DFT results

Compound	Symmetry	System	Theory	Result
ordered SbGaS$_{0.5}$Te$_{2.5}$	No. 8	-	r²SCAN+D3(BJ)	density 6.043 g/cm³; mean distance to the nearest neighbour 2.764 Å; lattice constant a 20.95 Å; lattice constant b 3.992 Å; lattice constant c 7.248 Å; β of the conventional cell 107.3 °
Sr$_{2}$AuBiO$_{6}$	No. 12	-	HSE06	lattice constant a 11.39 Å; lattice constant b 5.563 Å; lattice constant c 5.183 Å
Zr$_{2}$Ru$_{3}$PdSi$_{3}$	No. 38	neutral silicon vacancy (V$_{\mathrm{Si}}$) (next to 1 Pd, 6 Ru and 2 Zr), 36-atom host supercell	r²SCAN	mean outward shift of the defect site's first shell of neighbours -0.116 Å; largest shift of a host atom 0.457 Å
BaCaZn	-	slab model of the (100) surface, thickness t ≈ 14 Å (ordered-cell indices), Cd substitution at the outermost Ca sites	HISS+SOC	density of states within about 0.2 eV of the Fermi level 0.834 states/eV per atom
Sc$_{4}$Pt$_{2}$CuCd	No. 12	-	HISS+SOC	calculated band gap 0.00 eV
(11$\bar{2}$0) RhPd surface	No. 156	9.5-Å-thick slab	r²SCAN	density of states within about 0.2 eV of the Fermi level 1.720 states/eV per atom
Zr5Ru	P4/mmm	Hf substituting for Zr (site 3 of 3), 1 in 20	PET-MAD-S 1.6 (machine-learned potential)	substitution energy 0.05 eV
Ni$_{2}$Au$_{2}$In	No. 15	tin incorporated on the indium sublattice (Sn$_{\mathrm{In}}$), 1/6 substitution	HSE06	density of states within about 0.4 eV of the Fermi level 0.386 states/eV per atom
BaPbTi2O6	Pmm2	-	evGW0@r²SCAN	calculated band gap 4.46 eV
AlB$_{2}$PAs$_{2}$	No. 44	sulfur incorporated on the arsenic sublattice (S$_{\mathrm{As}}$), 1/18 substitution	HSE06	calculated widest gap near the Fermi level 1.233 eV; calculated gap between filled and empty levels 0.000 eV
Cs2PdSb2	Cmcm	-	r²SCAN	formation energy -0.63 eV per atom
ThPtAl	No. 189	-	HSE06	density of states within about 0.2 eV of the Fermi level 0.342 states/eV per atom
Y8IrZn2	C2/m	(110) surface, 4.8 Å film	r²SCAN	surface energy 1.00 J/m²
(100) La$_{2}$Y$_{2}$Ge$_{2}$O surface	No. 139	9.1-Å-thick slab	r²SCAN	surface energy 1.04 J/m²
Rb2NaRhBr6	-	(10-10) film, about 13 Å thick (on the ordered crystal's own axes), with Cs for the outermost Rb	sX-LDA	electron affinity 3.38 eV
(100) Tc$_{2}$P$_{3}$ surface	No. 12	20.4-Å-thick slab	HSE06	calculated band gap 0.00 eV